* Rb2PaI5F in I4mm, tetragonal: r2SCAN+rVV10 computed energy gap 1.13 eV
* La2Nb2O5S2 in I4/mmm, tetragonal: DFT (r2SCAN) computed energy gap 0.00 eV
* Cs2KIF8 in I-4m2, tetragonal: DFT (r2SCAN) computed energy gap 4.67 eV
* CaMgPt2Si2 in P-3m1: hybrid DFT (HSE06) computed energy gap 0.00 eV